At the r²SCAN+D3(BJ) level, neutral Ga on the P site (GaP) (site 7 of 7) in rhombohedral In3Ga4P7 [R3m, no. 160] (42-atom simulation cell, with respect to the elemental phases) (remark: doubtful: it includes the strain energy of another functional's geometry) shows a defect formation energy of 2.46 eV. At the PBEsol level, a neutral Mg vacancy (VMg) in tetragonal ordered Mg0.5Hg0.5S [I-42d, no. 122] (40-atom simulation cell, with respect to the elemental phases) (remark: doubtful) shows a defect formation energy of 5.53 eV. At the r²SCAN level, a neutral O vacancy (VO) (site 2 of 3) in monoclinic BaGeAs2O8 [C2/m, no. 12] (36-atom simulation cell, with respect to the elemental phases) (remark: doubtful: two programs disagree under PBEsol) shows a defect formation energy of 2.32 eV. At the PBEsol level, neutral Ga on the In site (GaIn) (next to 4 As) in orthorhombic In3GaAs3Sb [Amm2, no. 38] (32-atom simulation cell, with respect to the elemental phases) shows a defect formation energy of -0.02 eV. According to r²SCAN, neutral Mo on the Ta site (MoTa) (next to 8 Ta) in triclinic Ta7Mo [P-1, no. 2] (32-atom host supercell, Ta-rich regime) has a defect formation energy of -0.13 eV. According to rev-vdW-DF2, a neutral Ga vacancy (VGa) (next to 6 Cu) in trigonal Hf2NiCu3Ga2 [P3m1, no. 156] (32-atom simulation cell, with respect to the elemental phases) (remark: doubtful: it includes the strain energy of another functional's geometry) has a defect formation energy of 2.30 eV. According to MACE-MPA-0 (machine-learned potential), a neutral B interstitial defect (B_i) in tetragonal Hf2ZrAgN [P4/mmm, no. 123] (30-atom simulation cell, with respect to the elemental phases) has a defect formation energy of -0.18 eV. At the PBEsol level, a neutral Cu vacancy in RbCuC2 [P42/mmc] (32-atom cell, from the pure elements) shows a defect formation energy of 3.45 eV. According to TM, a neutral Sn vacancy (VSn) (10-fold site) in tetragonal MgYSn2 [I-42m, no. 121] (32-atom simulation cell, with respect to the elemental phases) (remark: doubtful: it includes the strain energy of another functional's geometry) has a defect formation energy of 2.52 eV. At the MACE-MPA-0 (machine-learned potential) level, a neutral In vacancy (next to 3 Cu, 6 In and 2 Ni) in NiCuIn3 [P3m1] (30-atom cell, from the pure elements) shows a defect formation energy of 0.66 eV. At the SevenNet-l3i5 (machine-learned potential) level, neutral Al on the Mo site (AlMo) (next to 9 Al and 3 Ni) in triclinic Mo2NiAl9 [P1, no. 1] (36-atom simulation cell, with respect to the elemental phases) shows a defect formation energy of 0.83 eV. According to r²SCAN+rVV10, neutral Co on the Mo site (CoMo) in orthorhombic TaMoCo5Al [Amm2, no. 38] (32-atom simulation cell, with respect to the elemental phases) (remark: doubtful: the cells may be in different spin or electronic states, so their differences needn't come from the stated change) has a defect formation energy of -0.86 eV. According to r²SCAN, a neutral Be vacancy (site 2 of 3) in Be12Au [I4/mmm] (52-atom cell, Au-rich) has a defect formation energy of 0.17 eV. According to r²SCAN, a neutral Y vacancy in Y2ScGa9 [P4/mmm] (48-atom cell, from the pure elements) has a defect formation energy of 2.96 eV. According to r²SCAN+SOC, a neutral B interstitial defect (B_i) in tetragonal La2Nb2O5S2 [I4/mmm, no. 139] (33-atom simulation cell, with respect to the elemental phases) (remark: doubtful: it includes the strain energy of another functional's geometry) has a defect formation energy of 1.15 eV. At the LDA level, a neutral Ge vacancy (site 6 of 13) in Sn3Ge13 [Cm] (48-atom cell, Ge-rich) (remark: doubtful: it includes the strain energy of another functional's geometry) shows a defect formation energy of 2.00 eV.